Computed values

Crystal, Space group, Case, Functional, Remark, Result
Ta2VN3, P-6, -, LDA, -, lowest ω_opt(Γ) (< 0 if imaginary) 153.6 cm-1
trigonal HgAs2O6, P-31m, -, PET-OMat-S (machine-learned potential), -, lowest ω_opt(Γ) (< 0 if imaginary) 94.63 cm-1
SrCdSn2, Amm2, -, PET-MAD-S 1.6 (machine-learned potential), -, lowest ω_opt(Γ) (< 0 if imaginary) 16.60 cm-1
cubic InAs, F-43m, "biaxial ε∥ = -3%, (001) plane", revPBE+D3(BJ), doubtful: the smearing may have much effect on the result, lowest ω_opt(Γ) (< 0 if imaginary) 222.0 cm-1
tetragonal NaSb, P4/mmm, "biaxial ε∥ = +1%, (001) plane", PET-OMat-S (machine-learned potential), -, lowest ω_opt(Γ) (< 0 if imaginary) 105.1 cm-1
CsNaSeO4, P-3m1, -, MACE-MPA-0+D3(BJ) (machine-learned potential), -, lowest ω_opt(Γ) (< 0 if imaginary) -57.97 cm-1
rhombohedral BAlP2, R3m, -, PBEsol, -, lowest ω_opt(Γ) (< 0 if imaginary) 128.4 cm-1; average high-frequency dielectric constant 9.970; isotropically averaged refractive index n(λ → ∞) 3.158
BaSrF4, P4/nmm, -, vdW-DF-cx, -, lowest ω_opt(Γ) (< 0 if imaginary) 63.83 cm-1
monoclinic Cu2Mn2AsSb, P2_1/m, -, SevenNet-0 (machine-learned potential), -, lowest ω_opt(Γ) (< 0 if imaginary) 36.77 cm-1
rhombohedral Bi2RuTiO6, R-3, -, MACE-MPA-0 (machine-learned potential), -, lowest ω_opt(Γ) (< 0 if imaginary) 42.34 cm-1
ZB InP, -, -4.5% biaxial (001) strain at constant perpendicular cell length, SevenNet-0 (machine-learned potential), -, lowest ω_opt(Γ) (< 0 if imaginary) 285.2 cm-1
cubic Li3Ge, Fm-3m, -, r2SCAN, -, lowest ω_opt(Γ) (< 0 if imaginary) 218.8 cm-1
orthorhombic SnGeSi2O8, Immm, -, rigid-ion Morse (force field), -, lowest ω_opt(Γ) (< 0 if imaginary) -121.0 cm-1
NaTl-type LiZn, Fd-3m, -, MACE-MPA-0 (machine-learned potential), -, lowest ω_opt(Γ) (< 0 if imaginary) 134.3 cm-1
orthorhombic Ba3SnTi2O9, Cmmm, -, rigid-ion Morse (force field), -, lowest ω_opt(Γ) (< 0 if imaginary) 94.23 cm-1
hexagonal LiMg7, P-6m2, "biaxial ε∥ = +0.5%, (0001) plane", PBEsol, -, lowest ω_opt(Γ) (< 0 if imaginary) 99.63 cm-1
cubic Na3InF6, Fm-3m, under an applied pressure of 5 GPa, PBEsol, -, lowest ω_opt(Γ) (< 0 if imaginary) -155.9 cm-1
orthorhombic Ni4InGaSn2, Pmmm, -, PET-OMat-S (machine-learned potential), -, lowest ω_opt(Γ) (< 0 if imaginary) 41.50 cm-1
trigonal ordered Sn0.5Ge0.25Si0.25, P3m1, under an applied pressure of 3 GPa, RPBE, -, lowest ω_opt(Γ) (< 0 if imaginary) 38.63 cm-1
monoclinic InAu7O4, C2/m, -, MACE-MPA-0 (machine-learned potential), doubtful: it relaxed to a cell whose proportions differ from the given one's by over 8%, lowest ω_opt(Γ) (< 0 if imaginary) -33.87 cm-1
NiAs-type ScTe, P63/mmc, -, PET-OMat-S (machine-learned potential), -, lowest ω_opt(Γ) (< 0 if imaginary) 113.9 cm-1
trigonal ordered Hg0.5Zn0.5Te, P3m1, +0.5% uniaxial deformation along [0001], Stillinger-Weber (force field), -, lowest ω_opt(Γ) (< 0 if imaginary) 45.52 cm-1
rock salt SnSb, -, +1% uniaxial deformation along [001], MACE-MPA-0 (machine-learned potential), -, lowest ω_opt(Γ) (< 0 if imaginary) 22.43 cm-1
orthorhombic Ti2NbVSi4, Pmmm, -, PBE, -, lowest ω_opt(Γ) (< 0 if imaginary) 53.34 cm-1